Calculated properties

hybrid DFT (HSE06) run on θ-Al2O3, interstitial Cu (Cu_{i}) diffusion, 1+ charge state (remark: this method missed its lab check) finished: energy barrier to migration along [0 1 0] = 0.03 eV
r²SCAN with HSE06 band edges run on Cu3PSe4 (I-42m), As_{Se} finished: (0/−) charge transition level above the VBM = 0.21 eV, (0/−) charge transition level below the CBM = 0.74 eV
DFT (r2SCAN) run on GaRuO4(001) (P2_1/c), outermost layer 2 O, subsurface GaRu finished: local magnetic moment of the topmost Ru atoms = 1.22 μB
hybrid DFT (HSE06) run on SnGeS3 (P21/c), Ge vacancy finished: (0/2−) charge transition level above the VBM = 0.80 eV, (0/2−) charge transition level below the CBM = 1.37 eV, (2−/4−) charge transition level above the VBM = 0.97 eV, (2−/4−) charge transition level below the CBM = 1.19 eV
r²SCAN+rVV10 with HSE06 band edges run on stannite Ag2CdGeSe4 (I-42m), Va_{Se} finished: number of unpaired spins in charge state +2 = 0.00, number of unpaired spins in charge state 0 = 0.00, number of unpaired spins in charge state -1 = 1
DFT (r2SCAN) run on LaCuTeS (P21/c), (010) surface, ending in S over Cu, from the bulk band edges finished: ionization energy = 5.2 eV
DFT (r2SCAN) run on ZrMn6Ge6 (P6/mmm), dilute Mo solute (remark: it replaces Mn; with a chemical potential of -0.31 eV for the replaced atom) finished: E_sol relative to the pure solute element = 0.08 eV
r²SCAN+rVV10 run on Ba12Ga3O4 (Im-3), (110) surface, ending in 2 Ba over Ba and, on the other side, ending in 2 Ba over Ba2Ga2O2 finished: average surface energy of the two slab faces = 0.48 J m⁻², mean tensile surface stress τ (in-plane average) = 0.8 N/m
hybrid DFT (HSE06) run on LaNiBi (F-43m), (111) surface, ending in La over Ni, from the bulk band edges finished: ionization energy = 2.7 eV
DFT (r2SCAN) run on BeGeAsP (Cc), (010) surface, ending in GeAs over BeP finished: depth of empty surface states below the conduction band minimum = 0.42 eV, scalar surface stress ½ Tr f (positive if tensile) = 0.6 N/m
hybrid DFT (HSE06) run on LuNb6Cl18(10-14) (R-3), outermost layer Cl, subsurface Cl, Cl, Cl, Nb and Cl, from the bulk band edges finished: ionization energy = 6.0 eV
hybrid DFT (HSE06) run on BaAgP0.767Bi0.233 (P6_3/mmc), statistically disordered mixed crystal finished: calculated bandgap = 0.7 eV
DFT (r2SCAN) run on K2CdPb (Cmcm), (110) surface, ending in K over Pb, from the bulk band edges finished: ionization energy = 2.2 eV
DFT (r2SCAN) run on chalcopyrite Ga2AsP (I-42d), (001) surface, ending in half a plane of Ga over AsP finished: surface relaxation Δz of the outer Ga atoms (relative to the slab center, outward positive) = -1.10 Å
DFT (r2SCAN) run on Mo3S3I (R-3), (11-20) surface, ending in S over MoS finished: scalar surface stress ½ Tr f (positive if tensile) = -0.1 N/m
r²SCAN+rVV10 with HSE06 band edges run on BaLaAuSeS2 (Cmcm), K_{Ba}, in the growth limit that most favours this defect (remark: further charges may be stable) finished: formation energy with the Fermi level at midgap = -0.18 eV
DD-RSH-CAM run on Ca2ZnN2 (I4/mmm), Ca on Zn's site finished: (+/0) charge transition level above the VBM = 0.48 eV, (+/0) charge transition level below the CBM = 1.62 eV, (0/−) charge transition level above the VBM = 1.96 eV, (0/−) charge transition level below the CBM = 0.14 eV
DFT (r2SCAN) run on K4Ru(NO2)6(0001) (R-3), outermost layer K, subsurface 3 O finished: scalar surface stress ½ Tr f (positive if tensile) = -0.1 N/m
DFT (r2SCAN) run on La16Ni8O33(101) (I-4), outermost layer Ni4O4, subsurface O and O finished: work function = 4.0 eV
r²SCAN+rVV10 run on C10H12CuN2O8S2 (P2_1/c) finished: exfoliation energy normalised by in-plane area = 16.2 meV Å⁻², E_exfol/atom = 20 meV per atom, IE (monolayer) = 6.15 eV, monolayer EA = 4.16 eV
DD-RSH-CAM run on hexagonal ZnS, Va_{S} finished: (2+/0) charge transition level above the VBM = 1.90 eV, (2+/0) charge transition level below the CBM = 2.26 eV, (0/−) charge transition level above the VBM = 3.77 eV, (0/−) charge transition level below the CBM = 0.38 eV, (−/2−) charge transition level above the VBM = 3.80 eV, (−/2−) charge transition level below the CBM = 0.35 eV
DFT (r2SCAN) run on Ca19In8N7(100) (Fm-3m), outermost layer In4N, subsurface 5 Ca finished: surface relaxation Δz of the outer N atoms (relative to the slab center, outward positive) = -0.07 Å, surface relaxation Δz of the outer In atoms (relative to the slab center, outward positive) = -0.15 Å
r²SCAN with HSE06 band edges run on Sr7Hf(BO3)6 (R-3), N on O's site, site 18f at 0.04 0.16 0.38 finished: (+/0) charge transition level above the VBM = 0.70 eV, (+/0) charge transition level below the CBM = 5.42 eV, (0/−) charge transition level above the VBM = 2.33 eV, (0/−) charge transition level below the CBM = 3.79 eV
DFT (r2SCAN) run on Al7BN8 (Cm), Va_{B}^0, B-rich conditions finished: formation energy E_f = 6.5 eV